Simulation summary

InSb (indium antimonide) in No. 53 by DFT (PBEsol) → formation energy 0.07 eV per atom [experiment: InSb (zincblende, F-43m): formation enthalpy -30.5 kJ/mol (300 K)]
InRu2Y3 in No. 123, +2% uniaxial deformation along [100] by PBEsol+DMFT → largest lasting moment of a d shell in the paramagnet 0.059 μB, largest instantaneous moment of a d shell 1.458 μB, mass enhancement of the quasiparticles 1.080
Cd2Ge3O8 in No. 12 by r2SCAN meta-GGA → lattice constant a 10.90 Å, lattice constant b 5.856 Å, lattice constant c 4.948 Å, density 6.365 g/cm³, mean distance to the nearest neighbour 1.935 Å, β of the conventional cell 109.5 °
Sn2Pb2Se3Te in No. 99 by HSE06 hybrid DFT (remark: doubtful: it includes the strain energy of another functional's geometry) → formation energy -0.44 eV per atom
HgCd5SSe5 in No. 146 by PET-MAD-S 1.6 (machine-learned potential) → volume 28.4 Å³ per atom
C5H10N2O2 in C2/c by r2SCAN+D3(BJ) → calculated band gap 5.81 eV
CaPbSn2O6 in P4/mmm by r2SCAN+rVV10 → calculated smallest direct gap 3.378 eV
MnBeTe2 in No. 122 by HSE06 hybrid DFT → calculated band gap 2.88 eV
FeMn3B3C in No. 6, (001) biaxial strain, ε = +2.4% by TASK → density of states within about 0.2 eV of the Fermi level 0.325 states/eV per atom, spin polarisation near the Fermi level 17.55 %, largest spin moment on one atom 2.817 μB
AlGaInSb3 in No. 8, -3% uniaxial deformation along [001] by DFT (PBEsol) → calculated smallest direct gap 0.254 eV
Sn3Zn3SeTe5 in P2/m, on the lattice of Pb3Zn3SeTe5 by r2SCAN meta-GGA → density of states within about 0.4 eV of the Fermi level 0.226 states/eV per atom
CTe14 in No. 166 by r2SCAN-L → mean electron effective mass 0.27 electron masses
InGa3AsSb3 in Pmm2, on the lattice of InAl3AsSb3 by r2SCAN meta-GGA (remark: doubtful: the gap is so narrow that the bands may be crossed or inverted) → calculated band gap 0.03 eV
Co4MnTe6 in No. 148, (0001) biaxial strain, ε = -3% by DFT (PBEsol) (remark: not the ground state) → lattice constant a 6.505 Å, lattice constant c 16.34 Å, density 8.787 g/cm³, mean distance to the nearest neighbour 2.530 Å, shortest distance from Te to its first shell of neighbours 2.512 Å, longest distance from Te to its first shell of neighbours 2.621 Å
Zn4AuBa5 in No. 123 by DFT-LDA → formation energy -0.22 eV per atom
Al4Rh7CoMn4 in No. 215, keeping the Mn4CoCu7Al4 lattice by DFT (PBEsol) → density of states within about 0.4 eV of the Fermi level 0.519 states/eV per atom, spin polarisation near the Fermi level 83.45 %, largest spin moment on one atom 3.170 μB